DFT results

CaMgPH (R-3m), +2% biaxial strain in the (11-20) plane; MACE-MPA-0 (machine-learned potential); lowest optical phonon at the zone centre (negative if imaginary): 103.2 cm⁻¹